First-principles data

Calculations on Sc₃BBi (No. 221) with r²SCAN yield an E_form of -0.65 eV atom⁻¹.
With r2SCAN+rVV10, we obtain for Lu₂CaSe₄ (No. 10) an E_form of -2.15 eV atom⁻¹.